Q: What does GW (G₀W₀@r2SCAN) give for the point defect Br_{Cl} in TiCs2F4Cl2 (C2/m, No. 12) (substituted fraction x = 1/8)?
A: The theoretical maximum bandgap in the neighbourhood of the Fermi energy is 6.953 eV and the theoretical HOMO-LUMO gap is 6.953 eV.

Task: estimate the r2SCAN meta-GGA result for the point defect Hf_{Bi} (6-fold site) in Bi3ScO6 (P21/c, No. 14) (substituted fraction x = 1/12) (remark: doubtful).
Answer: theoretical maximum bandgap in the neighbourhood of the Fermi energy 1.222 eV

Task: estimate the r2SCAN meta-GGA result for the point defect Pb_{Ir} in IrSr4O6 (R-3c, No. 167) (substituted fraction x = 1/4).
Answer: theoretical maximum bandgap in the neighbourhood of the Fermi energy 1.369 eV and theoretical HOMO-LUMO gap 0.000 eV

Experiment gives undoped GeO2 (rutile, P42/mnm) a band gap of 4.68 eV.
Q: What does DFT (PBEsol) give for the point defect Bi_{Ge} in rutile germanium dioxide (P42/mnm, No. 136) (substituted fraction x = 1/8) (remark: doubtful)?
A: The theoretical maximum bandgap in the neighbourhood of the Fermi energy is 0.277 eV.

Q: What does r2SCAN+rVV10 give for Hf substituting for La in Cs2LaLuS4 (P-3m1) (1 in 4) (remark: doubtful)?
A: The theoretical maximum bandgap in the neighbourhood of the Fermi energy is 1.915 eV.

Q: What does RS-DDH give for Cs2LiAlCl6 (Fm-3m)?
A: The theoretical maximum bandgap in the neighbourhood of the Fermi energy is 6.662 eV and the theoretical HOMO-LUMO gap is 6.662 eV.

Task: estimate the HSE06 hybrid DFT result for the neutral point defect H_{i} in InSc4YN6 (P-3m1, No. 164) (36 atoms per supercell).
Answer: theoretical maximum bandgap in the neighbourhood of the Fermi energy 1.163 eV and theoretical HOMO-LUMO gap 0.000 eV

Q: What does AM05 give for Ga8Al8ON15 (R3m)?
A: The theoretical maximum bandgap in the neighbourhood of the Fermi energy is 2.140 eV and the theoretical HOMO-LUMO gap is 0.000 eV.